DFT results

(0001) face of beta-Si3N4 bearing 6.0 NH2 and 6.0 NH species per square nanometre, O atom (in a molecule with no bond to the surface; bonded to C; accepting an H bond from N, accepting an H bond from O) of intact adsorbed 2,2,6,6-tetramethyl-3,5-heptanedione (enol), θ = 0.67 nm⁻²
functional: PBEsol ΔSCF on r2SCAN+rVV10 geometries
remark: not checked against measurements; less sure, as electrons probably drifted into a level that the hole pulls down
core-level O 1s binding-energy shift (relative to O bonded to C in gaseous Hthd): -0.69 eV